{"compound": "La3Sb2Te", "space_group": "P-3m1", "system": "using the Y3Sb2Te cell parameters", "method": "PBEsol", "calculated E_gap [eV]": 0.00}
{"compound": "CdNaRbTe2", "space_group": "I-4m2", "method": "HSE03", "calculated E_gap [eV]": 1.67}
{"compound": "ordered MgS0.25Te0.5Se0.25", "space_group": "Pm", "method": "r2SCAN+rVV10", "mean atomic volume [Å³ per atom]": 28.5}
{"compound": "RuCoAl", "space_group": "Cmcm", "system": "+1.6% biaxial strain in the (001) plane", "method": "PET-OMat-S (machine-learned potential)", "remark": "without LO-TO splitting", "highest Γ-point phonon frequency [1/cm]": 401}